Calculated properties

compound & symmetry & system & theory & remark & result \\
\hline
amorphous InGaZnO$_{4}$ generated with a cooling rate of 3 K/ps & - & Ga atom (bonded to 5 O; 3.85 Å from the defect) at an O vacancy holding one H (charge -1; as H on metal; the missing O was bonded to 3 In; nearest metals In at 1.6 Å, In at 2.1 Å, In at 2.2 Å, Ga at 2.9 Å and Ga at 3.5 Å) & HSE06 on r²SCAN geometries & such values missed their lab check; a learned potential made the glass; metals trap two of the electrons, and in HSE06 such forms are almost never as stable as charge +1 & ⁷¹Ga C_Q 5.5 MHz \\
adsorbed cyclo[C(C(CH)(CH$_{3}$))CHCHC(CH$_{3}$)(O)CHCH] on the Ru(10-11) surface & - & - & rev-vdW-DF2 & - & minimum bond length from adsorbed-species carbon to surface ruthenium 2.06 Å; minimum bond length from adsorbed-species hydrogen to surface ruthenium 1.93 Å; minimum bond length from adsorbed-species oxygen to surface ruthenium 2.06 Å; carbon–hydrogen bond length in the adsorbate 1.18 Å; length of the longest C-C bond within the adsorbed species 1.53 Å; carbon–oxygen bond length in the adsorbate 1.46 Å \\
parallel bilayer of HfS2 on ZrS2 midway between AbC AbC and AbC BcA stacking & - & sites lettered from the bottom, anions in capitals, strained to a common lattice & HSE06-D3(BJ) on r²SCAN+rVV10 geometries & not checked against measurements & change in electrostatic potential from the bottom vacuum to the top vacuum 15.1 mV \\
P segregated to the Σ17 (530)[001] symmetrical tilt grain boundary in body-centered cubic Mo & - & interstitial, 1.15 solute atoms per nm² & r2SCAN & - & nearest-neighbor P-Mo distance (shortest) 2.30 Å; Bader charge of the P solute -1.23 e; expansion normal to the boundary relative to the clean boundary 0.14 Å \\
free-standing (111) slab of polar orthorhombic (Pca21) Hf$_{0.5}$Zr$_{0.5}$O$_{2}$ with 5 cation layers & - & polar axis c, Hf and Zr in alternate planes, with 4 × (O replaced by NH) on each face per 45 Å² cell & PBEsol on r²SCAN+rVV10 geometries & not checked against measurements & total energy of the corresponding bulk phase relative to the bulk m-phase (P21/c) 55.2 meV per cation \\
zincblende GeSi & F-43m & point defect B$_\text{Ge}$, ordered model, charge -1, no free-carrier scattering, 1e20 defects/cm³ & r²SCAN + T-matrix and Boltzmann transport & this method missed its lab check on dopants that give free carriers; the real, disordered material conducts heat much less well & κ$_{ph}$ at T = 200 K 108 W/(m·K); κ$_{ph}$ at T = 400 K 60.6 W/(m·K); κ$_{ph}$ at T = 600 K 43.1 W/(m·K) \\
gaseous Cu(iPr-amd) & - & iPr-amd: N,N'-diisopropylacetamidinato & PBE0-D3(BJ) & - & dipole moment 0.06 D; HOMO eigenvalue -5.20 eV; calculated HOMO–LUMO gap 3.66 eV; vibrational zero-point energy 638.2 kJ/mol; standard-state entropy at 298 K 501 J/(mol K); strongest IR band position (harmonic) 1556 cm^-1 \\
amorphous 4:2:3 indium-gallium-zinc oxide & - & O atom (bonded to 1 In and 2 Ga; 3.28 Å from the defect) at an O vacancy (charge 0; the missing O was bonded to 2 In and 2 Ga; nearest metals Ga at 1.5 Å, Ga at 1.9 Å, In at 2.4 Å, In at 2.5 Å and Zn at 3.5 Å) & r2SCAN & not checked against measurements; a learned potential made the glass; it may ionize in a larger cell; with the core hole its sign may differ & initial-state O 1s core-level shift (CLS) from the mean O binding energy in the defect-free film 0.43 eV; defect-induced initial-state shift in the O 1s binding energy of the same atom -0.07 eV \\
ZnO & - & point defect Pt$_\text{Zn}$ & DD-RSH-CAM & - & closest platinum–oxygen distance, charge state 0 2.08 Å; Pt displacement from the ideal lattice site, charge state 0 0.35 Å; closest platinum–oxygen distance, charge state -1 2.02 Å; Pt displacement from the ideal lattice site, charge state -1 0.79 Å \\
amorphous In-Ga-Zn oxide (In:Ga:Zn = 1:1:2) & - & In atom (bonded to 6 O; 2.82 Å from the defect) at interstitial H (charge -1; as a hydroxyl; nearest metals Ga at 2.3 Å, Zn at 2.4 Å, Zn at 2.5 Å, Ga at 2.6 Å and In at 2.8 Å) & LAK on r²SCAN geometries & such values missed their lab check, which had only other elements; a learned potential made the glass; metals trap two of the electrons, and in HSE06 such forms are almost never as stable as charge +1; includes a lasting rearrangement of the glass; the sign means little, as η is near 1 & ¹¹⁵In NMR quadrupolar coupling parameter C_Q -177 MHz \\
initially bare AlN(10-10), after replacing 4.3 N per nm² by 3 Br each & - & 0.93 nm² cell & r²SCAN+rVV10 & a rebuilt layer, which a real surface needn't reach & shift of the vacuum level from the unmodified surface, relative to the potential deep in the slab 2.57 eV \\
Ge dangling bond with three Ge back-bonds in the near-interface region of Ge(001) covered by Al$_{2}$O$_{3}$ & - & 0.7 Å into the Ge from interface 1, the upper (001) face of Ge against Al2O3, total charge 0, reaction: Ge• + H2O → Ge-OH + H & HISS & one path at one site in one model; the released atom ends up bonded, not free; not checked against measurements & back-reaction barrier, E$_{b}$,rev 0.80 eV \\